Simulation summary

Task: estimate the r2SCAN result for rhombohedral Zn3InGaO6 in No. 160.
Answer: specific heat at constant volume at 298 K 0.452 J/g·K

Task: estimate the r2SCAN result for Cu3GeO2(PO4)2 in P21/m.
Answer: specific heat at constant volume at 298 K 0.561 J/g·K